Computed values

| Formula | Space group | Method | Result |
|---|---|---|---|
| orthorhombic sodium cobalt gold oxide (Na4CoAuO5) | Cmcm | r²SCAN+U shifted to the HSE06 gap | n(0) 1.91; ε∞ 3.67; RI at 589 nm 1.98; Δn(λ → ∞) 0.070; Δn(589 nm) 0.088; Abbe value 19 |
| rhombohedral lithium calcium lead bromide (Li2CaPbBr6) | R3 | r²SCAN shifted to the HSE06 gap + spin-orbit coupling | n(0) 1.98; ε∞ 3.91; RI at 589 nm 2.05; Δn(λ → ∞) 0.036; Δn(589 nm) 0.042; Abbe value 17 |
| CsCeCo2Br8 | R-3 | r²SCAN+U+rVV10 shifted to the HSE06 gap | n(0) 1.76; ε∞ 3.10; RI at 589 nm 1.79; Δn(λ → ∞) 0.022; Δn(589 nm) 0.025; Abbe value 40 |
| orthorhombic sodium strontium phosphide (Na4Sr3P4) | Immm | r²SCAN shifted to the HSE06 gap | n(0) 2.65; ε∞ 7.04; RI at 589 nm 2.94; Δn(λ → ∞) 0.182; Δn(589 nm) 0.198; photon energy at which the direct absorption coefficient reaches 1 μm⁻¹ 1.10 eV |
| triclinic lithium lead palladium chloride (Li2PbPdCl8) | P-1 | r²SCAN+rVV10 shifted to the HSE06 gap | n(0) 2.23; ε∞ 4.97; RI at 589 nm 2.65; Δn(λ → ∞) 0.098; Δn(589 nm) 0.405; photon energy at which the direct absorption coefficient reaches 1 μm⁻¹ 1.73 eV |
| cubic strontium iron molybdenum oxide (Sr4Fe3MoO12) | Im-3m | r²SCAN+U shifted to the HSE06 gap | n(0) 2.63; ε∞ 6.91; RI at 589 nm 2.30; photon energy at which the direct absorption coefficient reaches 1 μm⁻¹ 1.33 eV; calculated optical absorption onset relative to Eg 0.01 eV; photon energy at which the direct absorption coefficient reaches 10 μm⁻¹ 1.67 eV |
| rhombohedral potassium actinium plutonium sulfide (K4Ac3PuS8) | R-3m | r²SCAN+rVV10 shifted to the HSE06 gap | n(0) 2.00; ε∞ 4.00; RI at 589 nm 2.06; Δn(λ → ∞) 0.103; Δn(589 nm) 0.121; Abbe value 24 |
| anti-Ruddlesden–Popper Ca4Bi2O | - | r²SCAN shifted to the HSE06 gap + spin-orbit coupling | n(0) 2.97; ε∞ 8.80; RI at 589 nm 3.45; Δn(λ → ∞) 0.146; Δn(589 nm) 0.150; photon energy at which the direct absorption coefficient reaches 1 μm⁻¹ 1.25 eV |
| monoclinic C16H21N3 | Cc | r²SCAN+rVV10 shifted to the HSE06 gap | n(0) 1.69; ε∞ 2.85; RI at 589 nm 1.72; Δn(λ → ∞) 0.089; Δn(589 nm) 0.098; Abbe value 32 |
| tetragonal magnesium zinc iron oxide (Mg30ZnFeO32) | P4/mmm | r²SCAN+U shifted to the HSE06 gap | n(0) 1.72; ε∞ 2.97; RI at 589 nm 1.74; Δn(λ → ∞) 0.002; Δn(589 nm) 0.002; Abbe value 58 |
| orthorhombic yttrium niobium oxide (Y3NbO7) | C2221 | r²SCAN shifted to the HSE06 gap | n(0) 2.03; ε∞ 4.13; RI at 589 nm 2.07; Δn(λ → ∞) 0.064; Δn(589 nm) 0.071; Abbe value 34 |
| rhombohedral zinc rhodium fluoride (ZnRhF6) | R-3 | r²SCAN shifted to the HSE06 gap | n(0) 1.80; ε∞ 3.25; RI at 589 nm 2.00; Δn(λ → ∞) 0.069; Δn(589 nm) 0.228; photon energy at which the direct absorption coefficient reaches 1 μm⁻¹ 2.24 eV |
| monoclinic C13H15NO4S | P21 | r²SCAN+rVV10 shifted to the HSE06 gap | n(0) 1.73; ε∞ 2.99; RI at 589 nm 1.77; Δn(λ → ∞) 0.098; Δn(589 nm) 0.110; Abbe value 27 |
| triclinic RbPdHBr6 | P-1 | r²SCAN+rVV10 shifted to the HSE06 gap | n(0) 2.64; ε∞ 6.98; RI at 589 nm 3.25; Δn(λ → ∞) 0.625; Δn(589 nm) 1.304; photon energy at which the direct absorption coefficient reaches 1 μm⁻¹ 1.49 eV |
| Ba5GeSb2 | Pnma | r²SCAN+rVV10 shifted to the HSE06 gap | n(0) 3.52; ε∞ 12.4; RI at 589 nm 3.38; Δn(λ → ∞) 0.201; Δn(589 nm) 0.543; photon energy at which the direct absorption coefficient reaches 1 μm⁻¹ 0.94 eV |
| rhombohedral cesium copper cobalt chloride (CsCuCo2Cl8) | R-3 | r²SCAN+U+rVV10 shifted to the HSE06 gap | n(0) 2.46; ε∞ 6.04; RI at 589 nm 1.61; Δn(λ → ∞) 0.069; Δn(589 nm) 0.429; photon energy at which the direct absorption coefficient reaches 1 μm⁻¹ 1.10 eV |